At the ωB97X-D3(BJ) level, the reactant adduct in the vapor-phase protolysis step Ga(OH)2F + H2O → Ga(OH)3 + HF (singlet spin state) shows a d(Ga–F) for the bond broken by the reaction of 1.78 Å, a MBO of the Ga–F bond that breaks in the reaction of 0.92, a d(H–O) for the bond broken by the reaction of 0.97 Å, a MBO of the H–O bond that breaks in the reaction of 0.95, a d(Ga–O) for the bond formed by the reaction of 2.09 Å and a Ga–O Mayer BO (bond made in the reaction) of 0.42.